Computed values

* Ta5Ga2Sn (I4/mcm): r2SCAN absorptive part of the interband relative permittivity at 3 eV 15, absorptive part of the interband relative permittivity at 5 eV 11
* BaAuGaGe2 (I-4m2): r2SCAN absorptive part of the interband relative permittivity at 3 eV 15, absorptive part of the interband relative permittivity at 5 eV 6.8
* ZrBe2 (P6/mmm, No. 191): r2SCAN absorptive part of the interband relative permittivity at 3 eV 7.2, absorptive part of the interband relative permittivity at 5 eV 11
* La2PdZn3 (Fmmm, No. 69): r2SCAN absorptive part of the interband relative permittivity at 3 eV 7.9, absorptive part of the interband relative permittivity at 5 eV 5.9
* PuS (R-3m, No. 166): r2SCAN absorptive part of the interband relative permittivity at 0.5 eV 16, absorptive part of the interband relative permittivity at 0.75 eV 35, absorptive part of the interband relative permittivity at 1 eV 30, absorptive part of the interband relative permittivity at 1.25 eV 32, absorptive part of the interband relative permittivity at 1.5 eV 18, absorptive part of the interband relative permittivity at 2 eV 13
* Ba2Pd5Cu5 (Pmmm, No. 47): r2SCAN absorptive part of the interband relative permittivity at 0.5 eV 12, absorptive part of the interband relative permittivity at 0.75 eV 16, absorptive part of the interband relative permittivity at 1 eV 20, absorptive part of the interband relative permittivity at 1.25 eV 24, absorptive part of the interband relative permittivity at 1.5 eV 23, absorptive part of the interband relative permittivity at 2 eV 16
* YIrAl11 (C2/m, No. 12): r2SCAN absorptive part of the interband relative permittivity at 0.5 eV 157, absorptive part of the interband relative permittivity at 0.75 eV 99, absorptive part of the interband relative permittivity at 1 eV 69, absorptive part of the interband relative permittivity at 1.25 eV 54, absorptive part of the interband relative permittivity at 1.5 eV 44, absorptive part of the interband relative permittivity at 2 eV 28
* Ba2PtAuIn4 (Amm2, No. 38): r2SCAN absorptive part of the interband relative permittivity at 0.5 eV 52, absorptive part of the interband relative permittivity at 0.75 eV 39, absorptive part of the interband relative permittivity at 1 eV 23, absorptive part of the interband relative permittivity at 1.25 eV 20, absorptive part of the interband relative permittivity at 1.5 eV 21, absorptive part of the interband relative permittivity at 2 eV 16